First-principles data

With RPBE//rev-vdW-DF2, we obtain for SiCl3OH* dissociation into SiCl2OH* and Cl* on Si-terminated Mo3Si(110) with 11.8 preadsorbed O atoms per nm² (surface cell area 1.35 nm²) (remark: the surface itself rearranges; the layer rearranges into a lower form than its reference; the layer has a lower arrangement that the search missed) a reverse Ea relative to isolated adsorbed products of 1.06 eV. Calculations on a N–vacancy defect pair (N_O–V_O) in zircon (ZrSiO4) (charge -1, atom: Zr with 1 N at 2.12 Å and 6 O at 2.16 to 2.31 Å, 2.1 Å from the defect) with r2SCAN yield a ground-state partial charge on zirconium from Bader analysis of 2.58 e and a shift in the QTAIM atomic charge of Zr from its value in the defect-free crystal of -0.17 e. Calculations on diffusion of the Si self-interstitial along the coincidence interface of tetragonal MoSi2(110) with Ti(0001) (4:9 coincidence cell, rotation angle 0.1°, Ti strained by 2.8% and 2.5%) with RPBE (remark: the same calculation in r2SCAN missed its lab check; an idealized interface; metastable, as the host can rebuild around the defect; the defect probably lies lower away from the interface) yield a migration barrier in the easiest direction minus the bulk's, plus the segregation energy of -3.52 eV. Calculations on the band of the antisymmetric Hf-O stretch of OH bonded to Hf (one mode per cell) at the reacting site before the step Hf-O-H* + Hf(NMe2)4 → Hf-O-Hf(NMe2)3* + HNMe2 (earlier: HfCl4 binds at O-H and loses Cl as HCl, then H2O replaces the grafted group's Cl with OH, releasing HCl (three times)) on α-cristobalite SiO2(101) with a single-silanol density of 4.9 nm⁻² (cell area 1.6 nm²) with rev-vdW-DF2 yield a mean internuclear distance r of the bonds taking part in the stretch of 2.038 Å. Calculations on Al(C2H5)2(CH3O) adsorbed on Al-terminated D023-ZrAl3(110) with detailed balance with unit sticking on optB88-vdW//rev-vdW-DF2 (remark: the same calculation in rev-vdW-DF2 missed its lab check on binding energies; some starts fell apart, so it may be short-lived) yield a base-10 logarithm of the desorption rate constant in s⁻¹ at 200 °C of -2.7, a base-10 logarithm of the desorption rate constant in s⁻¹ at 300 °C of 1.0 and a base-10 logarithm of the desorption rate constant in s⁻¹ at 400 °C of 3.6. With HSE06-D3(BJ)//r2SCAN+rVV10, we obtain for the reaction Ge-H* + InMe3 → Ge-Me* + InHMe2 (ligand's swap with surface hydrogen) on H-passivated Ge(100)-(2×1), each dimer atom bonded to one H (1.28 nm² surface cell) (remark: not checked against measurements) a reactant adsorption energy (negative if bound) of -0.69 eV, an energy of the separated products relative to the separated reactants of -0.12 eV, a reaction energy from separated reactants to adsorbed products, before desorption of -0.73 eV and a desorption energy of the gaseous product of 0.61 eV. With r2SCAN on HSE06 geometries, we obtain for a La–O defect pair (La_Al–O_i) in α-aluminum(III) oxide (charge +2, spin 1, about C1 symmetry, nucleus: O with 1 O at 1.32 Å, 2 Al at 1.88 to 2.11 Å and 1 La at 2.60 Å, 5.15 Å from the atom with the most spin) a ¹⁷O quadrupolar coupling constant CQ of -15.0 MHz and a spin-up minus spin-down electron count in the atom's Voronoi cell of 0.262 electrons. With DLPNO-CCSD(T)/CBS//B3LYP-D4 plus ωB97M-V/SMD solvation with no outer waters and a literature proton hydration energy, we obtain for the addition of H2O to aqueous [As(C2H4NO2)(OH)2] with loss of H⁺ to form [As(C2H4NO2)(OH)3]⁻ (ligand, in any protonation state: glycinate) (remark: the same calculation in ωB97M-V/SMD missed its lab check; the method's mean absolute error on like measurements is 4.4 log units) a −log₁₀ Ka (T = 25 °C) of 10.5.